When a H_i-Vac_Al pair in Al1 N1 (charge -1, spin 1/2, about Cs symmetry, nucleus: Al with 4 N at 1.89 to 1.91 Å, 2.8 Å from the atom with the most spin) is calculated with PBEsol on HSE06 geometries, the ²⁷Al nuclear quadrupole coupling constant (NQCC) is 2.53 MHz and the spin-up minus spin-down electron count in the atom's Voronoi cell is 0.000 electrons.
When an N atom (in C6H20N3Sn, which has no bond to the surface; bonded to H, 2 C and Sn; donating an H bond to O; one of 2 alike) of reacted Sn(NMe2)4 (split into C6H20N3Sn (with H2 from the slab, with no bond to the surface) and C2H7N (with H from the slab, with no bond to the surface)) on TiN(111), with a full layer of O in the places of the next N, and H on one O in three (coverage 1.08 per nm²) is calculated with PBEsol ΔSCF on r2SCAN+rVV10 geometries (remark: its lab check passed, but had no case like this; an idealized termination; other products may be lower; the hole is probably overscreened in this small cell), the BE(N 1s) relative to the Fermi edge with single-line experimental calibration is 400.35 eV and the nitrogen 1s core-electron binding energy shift (ΔCEBE) from the same level in the substrate is 2.92 eV.
When a 4-atom Sn cluster on bare β-Mo2N(001) (lowest form found, unreacted with the surface) is calculated with r2SCAN+rVV10 (remark: this method missed its lab check; the slab's magnetism may be an artefact), the binding energy per atom relative to isolated adatoms (positive = bound) is -0.14 eV, the energy cost of splitting off one atom as an isolated adatom is -0.07 eV, the binding energy per atom relative to free atoms (positive = bound) is 4.36 eV and the dissociation energy into adsorbed 2-atom and 2-atom clusters is 0.69 eV.
When interstitial N at the coincidence interface of B20 CoSi(001) with bcc Ta(110) (A = 1.15 nm² per solute, coincidence lattice of 6:15 surface meshes, azimuthal rotation 1°, Ta strained by 2.7% and -3.2%) is calculated with r2SCAN (remark: this method missed its lab check; an idealized interface, with no sites tried inside the Ta; the host has moments that may be an artifact; the interface was relaxed in a higher electronic state; the conductor would break within itself first), the Rice-Wang strengthening energy per solute atom (positive = strengthening, negative = embrittling), solute remaining on the Ta surface is -1.09 eV and the solute-induced change in work of separation, with the solute on the Ta side after fracture is -0.15 J/m².
We ran PBEsol on HSE06 geometries on the point defect Li_i in monoclinic HfO2 (P2_1/c, #14) (charge 0, spin 1/2, about C1 symmetry, nucleus: O with 4 Hf at 2.13 to 2.25 Å, 3.82 Å from the atom with the most spin) (remark: this charge is never the stable one) and found that its ¹⁷O isotropic hyperfine coupling constant is -1.19 MHz, its anisotropic ¹⁷O hyperfine coupling constant b (A∥ = a + 2b) is -3.40 MHz, its ¹⁷O quadrupole coupling constant is -0.68 MHz and its spin-up minus spin-down electron count in the atom's Voronoi cell is 0.044 electrons.
We ran r2SCAN+rVV10 on the etch step (*O)3SiF + F2(g) → (*O)2SiF2 + *OF (F2 breaking the Si-O back bond) on OH-covered SiO2 (101) surface (α-cristobalite model) with 4.9 (Si-O)3Si-OH groups per nm² (1.63 nm² surface cell) and found that its zero-point correction to the adsorption energy before reaction is 0.02 eV and its ZPE(product) − ZPE(separated reactants) is 0.03 eV.
We ran rev-vdW-DF2 on Mo((CH3)3CN)2(N(CH3)2)2 adsorbed on Mo(110) precovered with 14.3 Zn per nm² (1.75 nm² cell) (remark: this method missed its lab check on clean surfaces; it binds differently on the clean surface) and found that its adsorption energy difference from the bare surface (positive if weaker) is 3.50 eV.
When H_i defect in amorphous In-Ga-Zn oxide, cation ratio In:Ga:Zn = 3:2:1 (mean over 3 sites with 1 In around the site, Fermi level at the conduction band minimum, against ½H2) is calculated with HSE06 (remark: a learned potential made the glass; not checked against measurements), the defect formation energy ΔE_f(q = -1) with q = -1 limited to hydride geometries is 1.30 eV.
When the ligand transfer F* + Si(CH3)4 → CH3* + SiF(CH3)3, which hands CH3 to a top Sn atom (originally bonded to 6 F) on SnF4 (001) surface (1.65 nm² surface cell) is calculated with HSE06-D3(BJ)//r2SCAN+rVV10 (remark: not checked against measurements), the adsorption energy before reaction (negative if bound) is -0.30 eV and the reaction energy ΔE = E(separated products) − E(separated reactants) is -1.59 eV.
We ran ωB97M-V//ωB97X-D3(BJ) on gaseous CH3Br (name: bromomethane) (remark: not checked against measurements) and found that its AEA (anion consists of loosely bound fragments) is 0.46 eV and its vertical detachment energy (VDE) of the anion as a loosely bound fragment complex is 3.38 eV.
We ran r2SCAN + Boltzmann transport with a constant mean free path on B2 La1 Ru3 (P6/mmm, #191) (r2SCAN-optimized geometry) (remark: this method missed its lab check; the bands' parts of the mean Hall coefficient nearly cancel, so unequal scattering could change even its sign) and found that its normal Hall coefficient at 295 K (low field along a, negative for n-type conduction) is 0.906 ×10⁻¹⁰ m³/C, its R_H (ordinary, B → 0, B ∥ c, T = 295 K, negative if electron-like) is 0.490 ×10⁻¹⁰ m³/C and its orientationally averaged weak-field ordinary Hall coefficient at 295 K is 0.767 ×10⁻¹⁰ m³/C.
We ran transition-state theory on optB88-vdW//r2SCAN+rVV10 (no better than guessing on published processes) on the initial uptake of Si2H6 with no inhibitor on bare Si0.5Ge0.5(100), with buckled dimers (p(2×2)) versus amorphous SiO2 with 4.1 OH per nm² (precursor at 10 Pa) (remark: r2SCAN+rVV10 missed its lab check on sticking probabilities; first steps on ideal surfaces, not a film's selectivity; one patch of a glass that a learned potential made; the limits are for a further step that takes 1 s or no time; the slab has a lower form; this approach missed its lab check on selectivity) and found that its lower bound of the base-10 logarithm of the relative uptake rate on bare SiGe versus SiO2 at 400 °C is 5.8, its lower bound of the base-10 logarithm of the relative uptake rate on bare SiGe versus SiO2 at 500 °C is 3.9, its lower bound of the base-10 logarithm of the relative uptake rate on bare SiGe versus SiO2 at 600 °C is 3.3, its upper bound on log10 of the uptake rate ratio of bare SiGe to SiO2 at 400 °C is 8.2, its upper bound on log10 of the uptake rate ratio of bare SiGe to SiO2 at 500 °C is 7.2 and its upper bound on log10 of the uptake rate ratio of bare SiGe to SiO2 at 600 °C is 6.4.
When gas-phase negative ion formation via e⁻ + SrCl2 → SrCl⁻ + Cl is calculated with ωB97M-V//ωB97X-D3(BJ) (remark: not checked against measurements), the thermochemical reaction threshold ΔE(0 K) is 3.78 eV.
When oxygen-vacancy-assisted migration of oxygen-site sulfur in c-In2O3 (path: the lowest for long-range travel, charge +2) is calculated with HSE06 (remark: not checked against measurements), the barrier height for migration is 2.42 eV.
When the reaction Ru(EtCp)2 → C14H17Ru* + H* (by C-H scission; Ru(EtCp)2 = bis(ethylcyclopentadienyl)ruthenium) at a full inhibitor layer of isopropanol (bound by iPrOH → C3H7O* + ½ H2; 3.8 per nm²), less one molecule per cell, on bare Ru(0001) (1.57 nm² cell, gas at 10 Pa) is calculated with transition-state theory on r2SCAN+rVV10 (remark: not checked against measurements; a lower path may exist; the inhibitors move aside, over an unknown barrier; the top may be a constrained point on the way into the layer; with estimated vibrations), the Arrhenius activation energy of the reaction from the adsorbed state at 250 °C is 1.48 eV, the log10 of the pre-exponential factor for the reaction from the adsorbed state in s⁻¹ at 250 °C is 13.1, the lg(k/s⁻¹) for the reaction starting from the adsorbed state, 250 °C is -1.2, the log10 of the backward rate constant (s⁻¹) at 250 °C is 6.8 and the log10 of the probability of reaction per gas-surface collision at 250 °C is -8.5.
When an O atom (neighbours Ga at 2.00 Å (which has 5 O), In at 2.09 Å (5 O), In at 2.16 Å (6 O), In at 2.44 Å (7 O)) in a-In-Ga-O (cation ratio In:Ga = 2:1) (no defects, quench #2) is calculated with HSE06 ΔSCF on r2SCAN geometries (remark: not checked against measurements; a learned potential made the glass), the O 1s chemical shift in binding energy, referenced to the average of all O sites in the defect-free film is -0.49 eV.